First-principles data

With PBEsol on rescaled r2SCAN geometries, we obtain for the hydrogen interstitial in WN (space group Pm-3m) (p(H2) = 1 bar, compound formation neglected) (remark: not checked against measurements; beyond the dilute limit, so only a formal value) a base-10 logarithm of the solid solubility of hydrogen at 100 °C in atoms per matrix atom of -1.6.
Calculations on vacancy-trapped hydrogen in Zr (space group P6_3/mmc) (vacancies in thermal equilibrium, H2 partial pressure of 1 bar, neglecting compound formation) with r2SCAN+rVV10 on rescaled r2SCAN geometries (remark: not checked against measurements) yield a base-10 logarithm of the solid solubility of hydrogen at 100 °C in atoms per matrix atom of -23.4, a base-10 logarithm of the solid solubility of hydrogen at 400 °C in atoms per matrix atom of -14.1 and a base-10 logarithm of the solid solubility of hydrogen at 800 °C in atoms per matrix atom of -9.8.